Simulation summary

Compound  Space group  Theory  Result
AuSbS₂  P1̄, No. 2  r2SCAN meta-GGA  formation energy -0.2 eV per atom
AlCdPt₂In₂  P4̄m2, No. 115  PET-OMAD-S (machine-learned potential)  elastic constant C44 24.51 GPa; Poisson's ratio (Hill average) 0.402; longitudinal speed of sound in a polycrystal 3.613 km/s; transverse speed of sound in a polycrystal 1.461 km/s; elastic Debye temperature 180.1 K